With AM05, we obtain for Mg2Pb (Fm-3m) (on the lattice of Mg2Sn) a longitudinal speed of sound in a polycrystal of 3.898 km/s, a transverse speed of sound in a polycrystal of 2.202 km/s and an elastic Debye temperature of 246.5 K. When unstrained Mg2Pb (Fm-3m) is measured, the Debye temperature is 244 K (300 K).